Computed values

Within GGA-PBE, Zr2NS [R-3m] (remark: doubtful: it includes the strain energy of another functional's geometry) is found to have an E_form of -1.58 eV per atom.
Within LAK, TiNiSi2 [P4/mmm] is found to have an E_form of -0.37 eV per atom.
ordered SnSe₁.₂₅S₀.₇₅ [No. 8] (ordered Cm structure with 50% unlike-atom pairs) was studied in PBE+D3(BJ), where its E_form equals -0.44 eV per atom.
Within LDA, Ag1 Lu1 Se2 [No. 19] (remark: doubtful: it includes the strain energy of another functional's geometry) is found to have an E_form of -1.10 eV per atom.
Within LDA, Ca1 Se1 Te1 Zn1 [No. 160] (remark: doubtful: it includes the strain energy of another functional's geometry) is found to have an E_form of -1.00 eV per atom.
Within BLYP, N1 Ti1 [No. 194] (remark: doubtful: it includes the strain energy of another functional's geometry) is found to have an E_form of -1.86 eV per atom. In experiments on N1 Ti1 (cubic, Fm-3m), the formation enthalpy is -338 kJ/mol (298 K).
Within PET-OMat-S (machine-learned potential), ordered Ta₀.₅Nb₀.₅P [No. 8] is found to have an E_form of -0.96 eV per atom.
Within PET-MAD-S 1.6 (machine-learned potential), a two-dimensional crystal of S1 Se1 Zr1 is found to have an E_form of -1.68 eV per atom.